Computed values

Crystal, Space group, Case, Functional, Remark, Result
"Be-doped 4H-SiC (P6₃mc, 1.3×10²¹ cm⁻³, 2.78% of Si sites substituted)", -, "charge-neutral periodic doping, hexagonal site bonded to 4 carbon atoms, cell fixed to the undoped r2SCAN lattice, dopant site symmetry 3m, no spin-orbit interaction", LAK on r2SCAN geometries, "not checked against measurements; another form is close in energy, and other methods may prefer it", "doping-induced energy shift of the lowest VBM sublevel, minority spin -0.235 eV; spectral weight of the lowest minority-spin level formed by the splitting of the top of the valence band 41 %; ΔE_VBM (doped − undoped, 2nd-lowest sublevel, minority spin) 0.386 eV; minority-spin spectral weight of the second-lowest VBM sublevel 58 %"
N-terminated ε-TaN(10-11) surface with one N atom of its top plane replaced by H, -, "vacancy formation included, H at the side of the vacancy", rev-vdW-DF2, this method missed its lab check on pure metals, "substitution energy (H taken from gaseous ½ H2, N returned to gaseous NH3 minus 3/2 H2) 1.50 eV; energy of segregation from the corresponding site 4.8 Å deep to this site (negative if favorable) -1.50 eV"
C, Fd-3m, "Zn on C's site, charge +1, spin 3/2, about Td symmetry, nucleus: C with 4 C at 1.53 to 1.54 Å, 2.33 Å from the atom with the most spin, mean of 12 alike", r2SCAN on HSE06 geometries, -, net unpaired spin inside the atomic Voronoi polyhedron 0.041 electrons
InAl3As4, P-43m, "ruthenium interstitial, chemically ordered alloy", G0W0@r2SCAN + r2SCAN relaxation energies, a lower state may be missing; less sure for a partly filled d or f shell; not converged with the cell's size; not checked against measurements, (+/2+) double donor level above the valence band 0.65 eV
β-Si3N4(0001) with 6.0 F and 6.0 NH per nm², -, "etch step H(g) → H (on the site's own Si), with the surface's N-Si parted (the first reaction of H• near the Si-N back bond (to *NH) of (*N)2(*NH)SiF), 1.50 nm² cell", HSE06-D3(BJ)//r2SCAN+rVV10 with a CCSD(T) cluster correction, this method missed its lab check on barriers; a lower path may exist; another bond may react more easily; semilocal DFT tends to lower or remove radicals' barriers; the saddle may be that of another motion, E(TS) − E(adsorbed reactants) 1.85 eV; E(TS) − E(separated reactants) 1.83 eV; ΔE‡_rev 0.42 eV; effective barrier (largest energy rise from an earlier to a later state along the pathway) 1.85 eV
interstitial Si near the interface of HfO2/SiO2 on Si(001), -, "2.6 Å into the amorphous SiO2 from interface 1, the upper (001) face of Si against SiO2, bonded to 2 O at charge +2, bonded to 1 O + 2 Si at charge -2", HISS, one site in one model; one charge is only metastable; its depth differs with its charge; the same calculation in HSE06 missed its lab check, energy of the +2/+1 charge transition level above the valence-band maximum of silicon -0.61 eV
antipolar orthorhombic Pbca ZrO2 with a silver cation fraction of 6.25% and a compensating oxygen-vacancy concentration of 4.69% of O sites, -, "fully relaxed, single Zr30Ag2O61 SQS", r²SCAN, not checked against measurements, E − E_mono 35.9 meV per formula unit
a single Al adatom on Rh(100), -, -, transition-state theory on PBEsol with r2SCAN+rVV10's prefactor, the same calculation in r2SCAN+rVV10 missed its lab check on barriers, hopping rate per path in the easiest direction at 25 °C 8.3e-05 s⁻¹; hopping rate per path in the easiest direction at 100 °C 0.21 s⁻¹; hopping rate per path in the easiest direction at 250 °C 1600 s⁻¹; hopping rate per path in the easiest direction at 400 °C 240000 s⁻¹